Within r²SCAN, tetragonal Pr4Cu3Bi8 [P-42m, No. 111] (face: (0 0 1), rich: Bi) is found to have a γ_(001) (most stable termination, Bi-rich limit) of 0.51 J/m2 and a (001) work function (most stable termination, Bi-rich limit) of 4.97 eV.